Simulation summary

compound & symmetry & system & theory & remark & result \\
\hline
Ba3Cd2Sb4 & C2/m & -1% uniaxial strain along [010] & WC & - & strain energy Es 0.473 meV/atom; uniaxial normal stress (compression negative) -0.397 GPa \\
ScGaN2 & P4/mmm & +0.5% biaxial strain in the (100) plane & DFT (PBE) & - & strain energy Es 0.677 meV/atom; average in-plane stress (tensile positive) 2.153 GPa \\
Al2RuMo5 & P-4m2 & +1.6% biaxial strain in the (110) plane & SevenNet-0 (machine-learned potential) & - & strain energy Es 7.148 meV/atom; average in-plane stress (tensile positive) 4.514 GPa \\
Se & P3121 & +2% biaxial strain in the (0001) plane, other dimensions held & DFT-LDA & - & strain energy Es 3.099 meV/atom; average in-plane stress (tensile positive) 1.164 GPa \\
InGa3O6 & R3 & +2.4% uniaxial strain along [0001], other dimensions held & DFT (PBE) & - & strain energy Es 5.115 meV/atom; uniaxial normal stress (compression negative) 6.265 GPa \\
InSc2YN4 & R-3m & -1.2% uniaxial strain along [0001] & PET-MAD-S 1.6+D3(BJ) (machine-learned potential) & - & strain energy Es 1.802 meV/atom; uniaxial normal stress (compression negative) -4.037 GPa \\
W3TlO9 & P6mm & -2.4% biaxial strain in the (10-10) plane & PET-OMat-S (machine-learned potential) & - & strain energy Es 23.61 meV/atom; average in-plane stress (tensile positive) -11.24 GPa \\
Mg2H2GeO5 & Imm2 & +1.5% shear strain between [010] and [001] & DFT (PBEsol) & - & strain energy Es 0.099 meV/atom; τ_shear 0.165 GPa \\
NiCoSi4 & R-3m & +2% uniaxial strain along [11-20] & MACE-MPA-0 (machine-learned potential) & - & strain energy Es 2.934 meV/atom; uniaxial normal stress (compression negative) 3.546 GPa \\
PtZrS4 & - & free-standing 2D crystal, +1.6% uniaxial strain along a shortest lattice vector, other dimensions held & DFT (PBE) & - & strain energy Es 2.365 meV/atom; uniaxial stress as force per unit width (positive for tension) 1.365 N/m \\
HfO2 & P42/nmc & +1% uniaxial strain along [001], other dimensions held & PET-OMat-S (machine-learned potential) & - & strain energy Es 0.947 meV/atom; uniaxial normal stress (compression negative) 2.598 GPa \\
NbYO4 & P21/c & +2.4% biaxial strain in the (001) plane & r2SCAN meta-GGA & doubtful & strain energy Es 12.57 meV/atom \\
2H-NbLiS2 & - & -3.6% uniaxial strain along [11-20] & DFT (PBEsol) & - & strain energy Es 12.81 meV/atom; uniaxial normal stress (compression negative) -7.413 GPa \\
RuGe & Pm-3m & -1.2% uniaxial strain along [001] & PET-OMat-S (machine-learned potential) & - & strain energy Es 2.062 meV/atom; uniaxial normal stress (compression negative) -4.013 GPa \\
B5N4P & R3m & -4.5% biaxial strain in the (0001) plane & PET-MAD-S 1.6 (machine-learned potential) & - & strain energy Es 61.01 meV/atom; average in-plane stress (tensile positive) -31.58 GPa \\
MoO3 & Cmcm & +1.2% uniaxial strain along [001] & rev-vdW-DF2 & - & strain energy Es 1.498 meV/atom; uniaxial normal stress (compression negative) 3.196 GPa \\